DFT results

| Compound | Symmetry | System | Method | Result | measured |
|---|---|---|---|---|---|
| B20 CoSi | P2$_1$3 | - | PBEsol | calculated density 6.846 g/cm3; mean distance to the closest neighbouring atom 2.298 angstrom; a-axis length 4.387 angstrom; mean bond length between the Co site and its 13 nearest neighbours 2.511 angstrom | density = 6.65 g/cm³ (cubic), a = 4.438 Å (B20 (FeSi type)) |
| Ga$_2$TiO$_5$ | C2/c | uniaxial ε_[010] = +1.6%, ε$_⊥$ = 0 | revTPSS | calculated VBM–CBM gap 2.35 eV | - |
| NaMgSb | P4/nmm | under biaxial strain of -3.6% in the (001) plane | PBE+D4 | calculated VBM–CBM gap 0.87 eV | - |
| SiSn | C2/c | -1% biaxial strain in the (001) plane | MACE-MPA-0 (machine-learned potential) | minimum optical phonon frequency ω$_{min}$ at the Γ point (imaginary modes negative) 61.52 cm⁻¹ | - |